First-principles data

Within PBE, the (010) facet of BaSr (Cmmm, #65) (16.8 Å film) (remark: doubtful: it includes the strain energy of another functional's geometry) is found to have an E<sub>surf</sub> of 0.34 J/m^2.